DFT results

Calculations on PtSnMoS$_6$ in P312 with PBEsol+DMFT yield a largest paramagnetic-state d-shell local moment at long times of 0.352 μB and an instantaneous d-shell moment (maximum over sites) of 1.900 μB.
Calculations on the (11-20) surface of LaHfAu2Ga2 in P-6m2 (8.9 Å film) with SG4 yield an electronic DOS in a window of about ±0.2 eV centered on the Fermi energy of 0.872 states/eV per atom.
With LDA, we obtain for a (110) film of HfPdCu (about 7 Å thick) an electronic DOS in a window of about ±0.2 eV centered on the Fermi energy of 0.641 states/eV per atom.
Calculations on lithium tellurate in P4$_1$22 with SOGGA (remark: doubtful: it includes the strain energy of another functional's geometry) yield a ΔH$_f$ of -1.62 eV atom⁻¹.